DFT results

adsorbed MoOCl3 on Mo(110) with preadsorbed Si at 10.7 atoms/nm², lateral cell area: 1.12 nm² by rev-vdW-DF2 (remark: the surface itself rearranges) -> r(Mo–O) within the adsorbate 2.15 angstrom